{"compound": "Mg segregant at the Ti-terminated Rh(111)/TiN(111) coincidence interface", "system": "one solute atom per 1.00 nm², matched at 16:13 surface cells, rotated by 13.9°, TiN strained by -0.4% and -0.4%", "method": "GGA-PBEsol", "remark": "the same calculation in r2SCAN missed its lab check; an idealized interface, with no sites tried inside the TiN; the conductor would break within itself first", "Rice-Wang embrittlement energy per solute atom, signed negative for embrittlers and positive for cohesion enhancers, solute ending up on the Rh fracture surface [eV]": -0.74}
{"compound": "hexagonal InN", "space_group": "P63mc, #186", "system": "Ge solute atom at an N lattice site near the I2 SF on (0001), charge -1", "method": "r²SCAN", "net atomic charge of Ge from Bader analysis, site nearest the fault plane [e]": -0.75, "nearest-neighbour distance of Ge at the site closest to the fault plane [Å]": 2.454, "net atomic charge of Ge from Bader analysis, far from the fault [e]": -0.80, "nearest-neighbor distance of Ge far from the fault [Å]": 2.452}
{"compound": "free-standing (011) slab of polar orthorhombic (Pca21) Hf0.5Zr0.5O2 with 8 cation layers", "system": "polar axis c, Hf and Zr in alternate planes, with 1 × (Cl⁻ added on the positive face and H⁺ added on the negative face) per 37 Å² cell", "method": "r²SCAN on r²SCAN+rVV10 geometries", "remark": "not checked against measurements; sensitive to the arrangement of H", "vacuum level offset ΔE_vac (positive polar face minus negative polar face) [eV]": 2.67}
{"compound": "interstitial H in amorphous In-Ga oxide (In:Ga = 3:1)", "system": "mean over samples", "method": "HISS", "remark": "a learned potential made the glass; not checked against measurements", "thermodynamic transition level (+1/-1) below EC (most favorable site per charge state, only hydride configurations at q = -1) [eV]": -0.79}
{"compound": "h-BN", "space_group": "P63/mmc, #194", "system": "Sr-on-B substitution, with the pure elements as reservoirs", "method": "r²SCAN+rVV10 with HSE06 band edges", "remark": "not converged with the cell's size; not checked against measurements", "defect formation energy at mid-gap [eV]": 5.96, "lowest-formation-energy charge state at midgap [e]": -1}
{"compound": "SnP", "space_group": "I4mm", "system": "r2SCAN structure", "method": "r²SCAN", "ballistic conductance per unit area across the (001) plane [×10¹⁵ S/m²]": 0.219, "ballistic conductance per unit area across the (100) plane [×10¹⁵ S/m²]": 0.775, "ballistic conductance per unit area across the (110) plane [×10¹⁵ S/m²]": 0.672, "ballistic conductance per unit area across the (101) plane [×10¹⁵ S/m²]": 0.660, "ballistic conductance per unit area across the (111) plane [×10¹⁵ S/m²]": 0.627}
{"compound": "bare AlN(10-10)", "system": "band of the Al-O stretch of O bonded to Al and Mo (mixed with the Mo-O stretch of O bonded to Al and Mo; motion of the slab's own bonds; one mode per cell) at the reacting site after the step MoO2Cl2 → MoO2Cl* + Cl*, 0.9 nm² cell", "method": "r²SCAN+rVV10", "remark": "not checked against measurements; the product may have lower forms", "out-of-plane IR intensity per cell [km/mol]": 13}
{"compound": "a-In-Zn-O (cation ratio In:Zn = 1:1)", "system": "O atom (neighbours Zn at 1.93 Å (which has 4 O), Zn at 1.94 Å (4 O), Zn at 1.97 Å (4 O), Zn at 1.98 Å (5 O); 2.41 Å from the defect) at interstitial H (charge 0; as H on metal; nearest metals Zn at 1.8 Å, Zn at 1.8 Å, In at 3.6 Å, In at 3.6 Å and Zn at 3.6 Å)", "method": "HSE06 on r²SCAN geometries", "remark": "a learned potential made the glass; this form is never the stable one in HSE06", "¹⁷O isotropic hfcc [MHz]": -48.0, "principal ¹⁷O hyperfine coupling constant of smallest magnitude [MHz]": -21.0, "¹⁷O hyperfine principal value (intermediate in magnitude) [MHz]": -21.0, "principal ¹⁷O HFCC (largest in magnitude) [MHz]": -100}
{"compound": "V_O + 2 H near the a-SiO2/a-InGaZnO4 interface", "system": "6.4 Å into the amorphous InGaZnO4 from interface 1", "method": "r²SCAN", "remark": "one site in one model; one charge is only metastable; the passivant doesn't stay bonded at the defect; includes a wider rearrangement of the stack; an unsure charge correction; its depth differs with its charge; the same calculation in HSE06 missed its lab check", "+4/+3 CTL referenced to the VBM of amorphous InGaZnO4 [eV]": 3.12}
{"compound": "clean W(110) surface", "system": "inhibitor layer of (dimethylamino)trimethylsilane (bound by SiMe3(NMe2) → SiC5H14N* + ½ H2), 1.48 nm² cell", "method": "RPBE//r²SCAN+rVV10", "remark": "r2SCAN+rVV10 missed its lab check on layers' densities and losses; its electronic state is in doubt", "stepwise reaction energy per added molecule for a coverage increase from 2 to 2.7 molecules/nm² [eV]": 2.50}
{"compound": "thermal ALD of CoSi on Co/Si-terminated CoSi(100) from Co(iPr-dad)2, then SiH4, then H2", "system": "doses: 10 Pa for 2 s then 100 Pa for 10 s then 100 Pa for 10 s, with 5 s purges, iPr-dad: 1,4-diisopropyl-1,4-diazabutadiene", "method": "a mean-field microkinetic model on r²SCAN+rVV10//rev-vdW-DF2 (worse than guessing on published processes)", "remark": "this model missed its lab check; growth from the precursor alone may be false; the model has no sink for the precursor's carbon, so any that stays limits growth; the slab's lower magnetic state isn't used; no growth of CoSi, with solid Si3N4 favoured; that may be false, as this functional puts deposition too far uphill", "net Co growth per cycle at 100 °C [atoms/nm²]": 0.00, "net Si growth per cycle at 100 °C [atoms/nm²]": 0.00, "net Co growth per cycle at 200 °C [atoms/nm²]": 0.057, "net Si growth per cycle at 200 °C [atoms/nm²]": 0.11}
{"compound": "fcc Au", "system": "Ag–vacancy pair moving on the Au sublattice, path: the lowest for long-range travel", "method": "GGA-PBEsol", "remark": "a rival form or path lies close; this method missed its lab check", "Em(ΔV/V0 = -1.5%, hydrostatic strain) [eV]": 0.697, "Em(ΔV/V0 = +1.5%, hydrostatic strain) [eV]": 0.602, "migration energy at -2% biaxial strain in the (111) plane for the most favorable orientation [eV]": 0.679, "migration energy at +2% biaxial strain in the (111) plane for the most favorable orientation [eV]": 0.580, "migration energy at -1% strain under uniaxial stress along [100], most favorable orientation [eV]": 0.627, "migration energy at +1% strain under uniaxial stress along [100], most favorable orientation [eV]": 0.597}
{"compound": "H2 adsorbed on Rh(111) already carrying 3.0 PF3 adsorbates per square nanometre", "system": "1.01 nm² cell", "method": "rev-vdW-DF2", "remark": "it may split as it lands", "shortest H–Rh bond length between adsorbate and surface [Å]": 1.67, "d_H–H of the adsorbed species [Å]": 0.95}
{"compound": "wurtzite MgO with 5 Be for Mg in 16 formula units", "system": "one quasi-random cell, stress-free, space group P1", "method": "r²SCAN+rVV10", "remark": "not checked against measurements; the wurtzite cell's phonons weren't tested", "shortest lattice parameter [Å]": 3.112, "middle lattice parameter [Å]": 3.202, "longest cell parameter [Å]": 4.729, "volume per formula unit [Å^3]": 20.10, "maximum atomic displacement from ideal positions [Å]": 0.64}
{"compound": "clean Mo(110) surface", "system": "surface Mo atom (bonded to 10 Mo, and to F of the adsorbate; 0.1 Å above the adsorbate-free surface's top heavy atom; one of 5 alike) beside intact adsorbed WF6, coverage 0.89 per nm²", "method": "RPBE ΔSCF on r²SCAN+rVV10 geometries", "remark": "its lab check passed, but had no case like this; partly dissociated, with a bond stretched by over 18%; at best metastable, as a reacted form is lower", "Mo 3d5/2 core-level binding energy relative to EF (calibrated against one experimental peak) [eV]": 227.89, "Mo 3d5/2 chemical shift referenced to the substrate's own Mo 3d5/2 line [eV]": -0.01}
{"compound": "tetragonal LaSi2", "space_group": "I41/amd, #141", "system": "N interstitial", "method": "r²SCAN + defect scattering theory", "remark": "not checked against measurements; another form has nearly the same energy", "Δρ0,avg/c in the dilute limit [μΩ cm per at.%]": 17.8, "a-axis residual resistivity per atomic percent in the dilute limit [μΩ cm per at.%]": 16.3, "out-of-plane (c-axis) residual resistivity per at.%, dilute limit [μΩ cm per at.%]": 20.8}